Simulation summary

When Pt_i in α-Al2O3 in R-3c (net magnetization 1 μB (q = -1), 0 μB (q = -2), metastable geometry for q = -1) is calculated with HSE06 (remark: one charge is never the lowest (negative U); one vibration describes it poorly; such values missed their lab check), the S (q = -1, from the q = -2 geometry) is 45, the effective mode energy in charge state -1, one-dimensional -1/-2 configuration coordinate is 34 meV, the S (q = -2, from the q = -1 geometry) is 52, the effective mode energy in charge state -2, one-dimensional -1/-2 configuration coordinate is 43 meV, the emission linewidth at 0 K for electron capture by the -1 charge state is 0.62 eV and the free-to-bound emission linewidth at 0 K (hole capture in charge state -2) is 0.53 eV.
When oxygen diffusion along the CSL heterointerface of Ru(0001) and N-terminated TiN(111) (lattices matched 16:13 by surface cells, in-plane rotation 13.9°, TiN lattice strained to fit by 0.3% and 0.3%) is calculated with r2SCAN (remark: this method missed its lab check; an idealized interface; some host atoms leave their sites in the lowest form), the [2-1-10] diffusion activation energy, migration plus any defect formation is 2.85 eV, the [01-10] diffusion activation energy, migration plus any defect formation is 2.85 eV, the activation energy in the easiest direction minus the bulk value is 1.71 eV and the difference between grain-boundary and bulk activation energies plus segregation energy (lowest-barrier direction) is -0.29 eV.
When In_Si–Au_Si in diamond cubic Si (most stable configuration of each charge state) is calculated with r2SCAN, the V_rel (q = +1, EF = VBM) is 14.0 Å^3, the trace of the relaxation volume tensor for q = +1, EF at the CBM is 11.2 Å^3, the (dE_f/dε_∥)_min over orientations, (001) biaxial strain, tension positive, q = +1, EF = E_VBM is -142 meV/%, the max. slope of formation energy vs. (001) biaxial tensile strain across orientational variants of the defect, q = +1, EF = VBM is -90 meV/%, the rate of change of the formation energy with uniaxial-stress tensile strain along [110], q = +1, Fermi energy at the valence band edge, lowest value over orientations is -124 meV/% and the strain coefficient of the formation energy (tension positive) for uniaxial loading along [110] with free lateral relaxation, most positive over orientations, charge +1, Fermi level at EV is -9 meV/%.
When the reaction O-W(NtBu)2(NMe2)* + H2O + H2O → O-W(NtBu)2(OH)* + HNMe2 + H2O (co-reactant's ligand exchange; following O-H* + W(NtBu)2(NMe2)2 → O-W(NtBu)2(NMe2)* + HNMe2; the grafted W is bonded to one O of the surface) on α-cristobalite SiO2(101) surface with 4.9 single silanol groups/nm² (periodic cell with a 1.63 nm² cross section) is calculated with HSE06-D3(BJ)//r2SCAN+rVV10 (remark: not checked against measurements), the pre-reaction co-adsorption energy of both molecules, negative if bound is -0.54 eV, the energy of reaction ΔEr (reactants and products both separated) is 0.17 eV, the ΔE from infinitely separated reactants to infinitely separated products for the best of the sites tested is 0.02 eV, the reaction energy ΔEr before product desorption, referenced to the separated reactants is -1.23 eV and the E_des, both gas-phase products is 1.40 eV.
When Si on C's site next to a vacancy of C in 4H-SiC in P63mc (in its lowest form at each charge) is calculated with HSE06 (remark: not checked against measurements), the minimum principal component of the elastic dipole tensor, charge state +1, Fermi level at the valence band maximum (positive for expansion) is 8.1 eV, the middle of the three eigenvalues of the elastic dipole P, charge state q = +1, Fermi level pinned at the VBM, P > 0 for expansion is 19.0 eV and the largest eigenvalue of the defect force-dipole tensor at charge +1, with the Fermi level at the valence band edge (positive when the defect expands the lattice) is 29.2 eV.
When K_Al in monoclinic scandium aluminum nitride (ScAl7N8) in Cm (ordered-alloy cell, site 2a, N coordination number 4, mean interatomic distance to these N atoms 1.91 Å) is calculated with DD-RSH-CAM (remark: a lower state may be missing), the zero-phonon transition energy for electron capture by the q = -1 defect is 3.24 eV, the reorganisation energy λ for electron capture by a centre of charge -1 is 0.90 eV, the mean phonon energy of the q → q − 1 electron-capture transition with q = -1 is 74 meV, the lower bound on the Huang–Rhys factor S for electron capture in charge state -1 is 12.2, the classical ΔEb for nonradiative electron capture at charge -1 is 1.52 eV and the free-to-bound emission peak (radiative electron capture, initial q = -1) is 2.34 eV.
When the reaction Ru(C6H6)(chd)* → Ru(chd)* + C6H6* on Ru(10-15) precovered with 11.8 H per nm² (1.69 nm² cell, chd: 1,3-cyclohexadiene) is calculated with optB88-vdW//rev-vdW-DF2 (remark: the same calculation in rev-vdW-DF2 missed its lab check on clean surfaces' barriers; an adsorbate's ring lies on the surface, and has nearly left its metal), the Ea from the adsorbed reactant is 0.35 eV.
We ran r2SCAN on Br at a vacancy trap on the Pt sublattice of cubic Pt-Al compound PtAl2 in Fm-3m (nearest neighbors of Br: 8 Al) (remark: rough, from a coarse k-mesh) and found that its defect relaxation volume is 18.1 Å^3.
We ran LDA on r2SCAN+rVV10 geometries on a freestanding (001)-oriented ZrO2 thin film 2 cation layers thick, cut from the ferroelectric orthorhombic Pca2_1 phase (polarization along c, H2O adsorbed on both sides, 2 per side per 27 Å² surface cell) (remark: the same calculation in r2SCAN+rVV10 missed its lab check; includes the effect of the field from its faces' net charge; it may have no barrier to the lower form; rough, as the bare film leaves this phase; only metastable) and found that its ΔE per adsorbed H2O with respect to the clean film (negative when adsorption is favored) is -1.688 eV.
We ran HISS on interstitial hydrogen near the interface of an Al2O3 layer on As-terminated GaAs(001) (8.8 Å into the GaAs from interface 1, the upper As-terminated (001) face of GaAs against Al2O3, bonded to 1 As + 1 Ga at charge +1, bonded to 1 Ga at charge -1) (remark: one site in one model; a metastable level in HSE06; the same calculation in HSE06 missed its lab check) and found that its energy of the +1/0 transition level relative to the valence-band edge of GaAs is 1.45 eV and its energy of the 0/-1 transition level relative to the valence-band edge of GaAs is 0.59 eV.
We ran RPBE//r2SCAN+rVV10 on the reaction N2H4(g) + C2H5* → N2H3* + C2H6(g) (exchange with a surface group; the molecule's H atom bonds to the surface group's C atom, and the rest of the molecule stays on the surface) at a surface Ga atom on otherwise adsorbate-free GaN(10-10) surface (N-H at a neighbouring site, 1.32 nm² periodic surface cell) (remark: not checked against measurements) and found that its Ea from the adsorbed state is 1.82 eV, its transition state energy with respect to the isolated reactants is 0.61 eV and its activation energy of the reverse reaction starting from the adsorbed products is 0.93 eV.
When the gas-phase protolysis Pt(MeCp)(CH3)2Cl + HCl → Pt(MeCp)(CH3)Cl2 + CH4 is calculated with r2SCAN-D4//ωB97X-D3(BJ) (remark: the same calculation in ωB97M-V missed its lab check on transition metals' reaction enthalpies), the 298 K reaction enthalpy is -57.8 kJ mol⁻¹.
When a Ga atom (bonded to 4 O; 2.61 Å from the defect) at an O vacancy (charge 0; the missing O was bonded to 2 In and 1 Ga; nearest metals In at 1.7 Å, In at 1.9 Å, Ga at 2.6 Å, Ga at 3.1 Å and Ga at 3.4 Å) in amorphous oxide with a metal composition of In:Ga:Zn = 3:2:1 is calculated with r2SCAN (remark: not checked against measurements; a learned potential made the glass; with the core hole its sign may differ), the initial-state Ga 1s binding energy relative to the average for gallium in the defect-free film is 0.26 eV and the initial-state contribution to the Ga 1s binding energy shift, referenced to the same atom with no defect present is 0.30 eV.
When tetragonal (P42/nmc) ZrO2 with N on 3.12% of the anion sites and Cl on 3.12% of the anion sites (stress-free, Zr32O60N2Cl2 cell) is calculated with r2SCAN (remark: not checked against measurements; the tetragonal cell is distorted, and is tetragonal only on average), the shortest axis of the pseudocubic unit cell is 5.142 angstrom, the intermediate-length cell edge in the pseudocubic setting is 5.151 angstrom and the maximum pseudocubic lattice parameter is 5.306 angstrom.
We ran LAK on r2SCAN geometries on an In atom (bonded to 5 O; 3.11 Å from the defect) at an O vacancy holding one H (charge +1; as H on metal; the missing O was bonded to 3 In; nearest metals In at 2.1 Å, In at 2.2 Å, In at 2.3 Å, In at 3.1 Å and In at 3.2 Å) in amorphous In2O3 (remark: such values missed their lab check, which had only other elements; a learned potential made the glass) and found that its C_Q(¹¹⁵In) is -271 MHz.
When Sc_Hf–Al_Hf in hafnium zirconium oxide (HfZrO4) in Pc (polar orthorhombic phase, Hf and Zr in alternate (001) planes, charge -1, spin 1/2, about C1 symmetry, nucleus: Sc with 7 O at 2.04 to 2.58 Å, part of the defect, 2.58 Å from the atom with the most spin) is calculated with HSE06 (remark: not checked against measurements; this charge is never the stable one), the scandium-45 quadrupole coupling constant (QCC) is -20.0 MHz and the ηQ is 0.70.
When P_Y in rhombohedral YOF is calculated with r2SCAN with HSE06 band edges (remark: a further charge may be stable), the lowest stable charge state q is -2 e.
When a Cl atom (bonded to Cl) of intact adsorbed Cl2 on amorphous HfO2 with 6.7 F per nm² (coverage 0.84 per nm²) is calculated with r2SCAN on r2SCAN+rVV10 geometries (remark: one small patch, and a learned potential made the glass; the surface is metastable, as it has a lower form), the initial-state Bader charge of Cl (no core hole) is -0.04 e.
We ran G0W0@ωB97X-D3(BJ)//ωB97X-D3(BJ) on gaseous InCl2(OPh) (name: dichloro(phenoxo)indium) (remark: not checked against measurements) and found that its binding energy of occupied level 20, counted from the highest, with levels of like energy grouped is 26.0 eV, its binding energy of occupied level 21, counted from the highest, with levels of like energy grouped is 26.3 eV, its binding energy of occupied level 22, counted from the highest, with levels of like energy grouped is 26.5 eV, its binding energy of occupied level 23, counted from the highest, with levels of like energy grouped is 26.6 eV and its binding energy of occupied level 24, counted from the highest, with levels of like energy grouped is 31.2 eV.
We ran r2SCAN+rVV10 on HfO2:(Y,V) in the polar Pca2₁ phase, on 9.38% and 9.38% of cation sites respectively (unstressed, disorder represented by a single Hf26Y3V3O64 quasirandom cell) (remark: not checked against measurements) and found that its theoretical bandgap (counting any defect levels) is 2.22 eV.
When one In atom on free-standing monolayer 1H-MoS2 with two S vacancies, one in each face and as close as they can be, at 4% biaxial tension is calculated with rev-vdW-DF2 on r2SCAN+rVV10 geometries (remark: the same calculation in r2SCAN+rVV10 missed its lab check), the E_ads at the most favorable site, referenced to the isolated atom, positive for binding is 2.63 eV and the most favorable site energy, adatom on the perfect sheet as reference is -0.77 eV.
When a Zn atom (bonded to 4 O; 3.14 Å from the defect) at interstitial H (charge -1; as H on metal; nearest metals Zn at 1.7 Å, Zn at 1.8 Å, Zn at 2.8 Å, Zn at 3.1 Å and In at 3.5 Å) in amorphous oxide of In and Zn in the atomic ratio 1:1 is calculated with LAK on r2SCAN geometries (remark: such values missed their lab check; a learned potential made the glass; usually not the lowest form at this charge), the ⁶⁷Zn quadrupolar coupling constant C_Q is 12.6 MHz.
We ran DD-RSH-CAM on Rh_Ti in rutile TiO2 in P42/mnm (remark: a charge may not be stable) and found that its zero-phonon transition energy for electron capture by the q = 0 defect is 2.70 eV, its reorganisation energy λ for electron capture by a centre of charge 0 is 0.78 eV, its mean phonon energy of the q → q − 1 electron-capture transition with q = 0 is 85 meV, its lower bound on the Huang–Rhys factor S for electron capture in charge state 0 is 9.1, its classical ΔEb for nonradiative electron capture at charge 0 is 1.18 eV and its free-to-bound emission peak (radiative electron capture, initial q = 0) is 1.92 eV.
We ran r2SCAN+rVV10 on diamond(111), with one H on each top C atom, after adsorbing 4.6 H per nm² (lateral cell area of 0.88 nm²) (remark: a rebuilt layer, which a real surface needn't reach) and found that its number of back bonds broken in the simulation cell is 3.
We ran r2SCAN with a full core hole on an O atom (neighbours In at 2.13 Å (which has 4 O), In at 2.21 Å (5 O), In at 2.38 Å (6 O), In at 2.40 Å (5 O); 2.5 Å from the defect) at an O vacancy (charge +2; the missing O was bonded to 4 In; nearest metals In at 2.3 Å, In at 2.5 Å, In at 2.5 Å, In at 3.1 Å and In at 3.6 Å) in amorphous In-Ga-Zn oxide (In:Ga:Zn = 10:1:1) (1 eV broadening, energy scale calibrated to ZnO's measured peak) (remark: such values missed their lab check; a learned potential made the glass) and found that its O K-edge absorption threshold (taken at a cross-section of 0.25 Mb) is 531.05 eV, its O K-edge absorption centroid position in the 528–548 eV window is 537.67 eV, its O K-edge XANES peak energy (peak 1 of 3) is 532.2 eV, its energy of the 2nd of 3 peaks in the O K-edge XANES is 535.1 eV and its energy of the 3rd of 3 absorption maxima at the oxygen K edge is 538.4 eV.
We ran DD-RSH-CAM on Re_Ga in alpha-Ga2O3 in R-3c and found that its nearest-neighbor Re-O distance (charge state +4) is 1.76 angstrom, its distance of the Re atom from the lattice site, charge +4 is 0.10 angstrom, its nearest-neighbor Re-O distance (charge state +3) is 1.74 angstrom, its distance of the Re atom from the lattice site, charge +3 is 0.09 angstrom, its nearest-neighbor Re-O distance (charge state +2) is 1.87 angstrom and its distance of the Re atom from the lattice site, charge +2 is 0.09 angstrom.
When Si on Hf's site next to a vacancy of O in HfSiO4 in I41/amd (charge +1, spin 1/2, about Cs symmetry, nucleus: O with 2 Si at 1.65 to 1.98 Å and 1 Hf at 2.25 Å, 3.98 Å from the atom with the most spin) is calculated with HSE06 (remark: this charge is never the stable one), the atomic p spin population ρp (PAW sphere) is 0.004 electrons.
When a C dangling bond (backed by three Si, a C adatom over a second-layer C) with added F near the interface of SiO2 on the polar faces of 4H-SiC (model 2) (0.4 Å into the amorphous SiO2 from interface 1, the Si face (0001) of 4H-SiC against SiO2) is calculated with HSE06 (remark: one site in one model), the net spin moment, q = 0 is 0.00 μB, the minimum bond length at the F atom (F–C bond), charge state 0 is 1.329 angstrom and the IAO partial charge on F (charge state 0) is -0.25 e.
We ran HISS on V_Y in C-type Y2O3 (yttrium site having 6 oxygen neighbours, mean distance 2.28 Å, excess of spin-up over spin-down worth 2 μB at charge +1 and 1 μB at charge 0) (remark: the carrier changes its orbital on the way; the host also self-traps holes; from an extrapolated curve; such barriers missed their lab check, and real ones can be far lower) and found that its classical thermal barrier for hole capture from the 1D configuration-coordinate model, starting charge state 0 is 0.00 eV.
When P_In–Mg_In in zinc blende InP in F-43m (most stable configuration of each charge state) is calculated with HSE06, the hydrostatic strain-induced shift in formation energy for charge state q = +1 at ΔV/V = -1.5%, with EF at the valence band maximum is -121 meV, the hydrostatic strain-induced shift in formation energy for charge state q = +1 at ΔV/V = +1.5%, with EF at the valence band maximum is 112 meV, the E_f(ε) − E_f(0) for charge state q = +1 with EF at the VBM, biaxial strain ε = -2% in the (001) plane, most favorable orientation is -98 meV, the E_f(ε) − E_f(0) for charge state q = +1 with EF at the VBM, biaxial strain ε = +2% in the (001) plane, most favorable orientation is 233 meV, the strain-induced shift in formation energy for the lowest-energy defect orientation, uniaxial stress along [110], -1% strain, q = +1, EF = E_VBM is 11 meV and the strain-induced shift in formation energy for the lowest-energy defect orientation, uniaxial stress along [110], +1% strain, q = +1, EF = E_VBM is 56 meV.
When an O atom (bonded to 2 In and 2 Zn at 1.94 to 2.27 Å) in amorphous In-Ga-Zn oxide (In:Ga:Zn = 2:1:3) (defect-free, quenched sample 4) is calculated with LAK on r2SCAN geometries (remark: such values missed their lab check; a learned potential made the glass; the sign means little, as η is near 1), the oxygen-17 quadrupolar coupling C_Q is -2.42 MHz.
When a short-circuited TiN(111)/Hf0.5Zr0.5O2(001)/TiN(111) capacitor with a polar Pca2_1 film and Ti-terminated electrodes (8-cation-plane film, ordered alloy, TiN (rock salt) strained in-plane to the film, abrupt interfaces, single domain, P referenced to cubic fluorite, top interface short of 1/6 O per outermost cation, P pointing away from the top interface) is calculated with PBEsol with a finer k-mesh on r2SCAN+rVV10 geometries (remark: the same calculation in HSE06 missed its lab check; the film became distorted at an interface), the electron barrier height for polarization directed away from the interface is 0.76 eV and the electron barrier height for polarization directed toward the interface is 0.30 eV.